With r2SCAN, we obtain for orthorhombic Mg₂AgAu₅ (Pbam, #55) a reflectivity for light of wavelength 450 nm of 57 %, a reflectivity for light of wavelength 550 nm of 67 %, a reflectivity for light of wavelength 633 nm of 78 % and a reflectivity for light of wavelength 650 nm of 80 %.
With r2SCAN, we obtain for hexagonal ordered Hf₀.₇₅Zr₀.₂₅ (P6₃/mmc, #194) a reflectivity for light of wavelength 450 nm of 58 %, a reflectivity for light of wavelength 550 nm of 60 %, a reflectivity for light of wavelength 633 nm of 55 % and a reflectivity for light of wavelength 650 nm of 55 %.
Calculations on orthorhombic Y₆Pd₂Ga (Immm, #71) with r2SCAN yield a reflectivity for light of wavelength 450 nm of 51 %, a reflectivity for light of wavelength 550 nm of 54 %, a reflectivity for light of wavelength 633 nm of 54 % and a reflectivity for light of wavelength 650 nm of 56 %.
With r2SCAN, we obtain for hexagonal Hf₃NiZn₂Al₃ (P6̄2m, #189) a reflectivity for light of wavelength 450 nm of 53 %, a reflectivity for light of wavelength 550 nm of 56 %, a reflectivity for light of wavelength 633 nm of 56 % and a reflectivity for light of wavelength 650 nm of 56 %.
With r2SCAN, we obtain for ZrTi3N4 (Pm-3m) a reflectivity for light of wavelength 450 nm of 13 %, a reflectivity for light of wavelength 550 nm of 73 %, a reflectivity for light of wavelength 633 nm of 87 % and a reflectivity for light of wavelength 650 nm of 88 %.
Calculations on hexagonal MoMnGaC (P6₃mc, #186) with r2SCAN yield a reflectivity for light of wavelength 450 nm of 48 %, a reflectivity for light of wavelength 550 nm of 51 %, a reflectivity for light of wavelength 633 nm of 52 % and a reflectivity for light of wavelength 650 nm of 52 %.
Calculations on hexagonal Pd₃Cu₃Ag (P6₃/m, #176) with r2SCAN yield a reflectivity for light of wavelength 450 nm of 56 %, a reflectivity for light of wavelength 550 nm of 59 %, a reflectivity for light of wavelength 633 nm of 62 % and a reflectivity for light of wavelength 650 nm of 63 %.
With r2SCAN, we obtain for orthorhombic Zr₃CP (Cmcm, #63) a reflectivity for light of wavelength 450 nm of 44 %, a reflectivity for light of wavelength 550 nm of 48 %, a reflectivity for light of wavelength 633 nm of 51 % and a reflectivity for light of wavelength 650 nm of 51 %.
Calculations on rhombohedral YSc₂MgZn₄ (R3̄m, #166) with r2SCAN yield a reflectivity for light of wavelength 450 nm of 51 %, a reflectivity for light of wavelength 550 nm of 51 %, a reflectivity for light of wavelength 633 nm of 52 % and a reflectivity for light of wavelength 650 nm of 51 %.
With r2SCAN, we obtain for tetragonal MgIn₄ (P4/mmm, #123) a reflectivity for light of wavelength 450 nm of 90 %, a reflectivity for light of wavelength 550 nm of 91 %, a reflectivity for light of wavelength 633 nm of 91 % and a reflectivity for light of wavelength 650 nm of 91 %.
Calculations on tetragonal Y₅PtCu₄ (P4/mmm, #123) with r2SCAN yield a reflectivity for light of wavelength 450 nm of 31 %, a reflectivity for light of wavelength 550 nm of 40 %, a reflectivity for light of wavelength 633 nm of 51 % and a reflectivity for light of wavelength 650 nm of 56 %.
Calculations on rhombohedral Sr₈PtN₄ (R3̄m, #166) with r²SCAN+rVV10 yield a reflectivity for light of wavelength 450 nm of 28 %, a reflectivity for light of wavelength 550 nm of 25 %, a reflectivity for light of wavelength 633 nm of 27 % and a reflectivity for light of wavelength 650 nm of 27 %.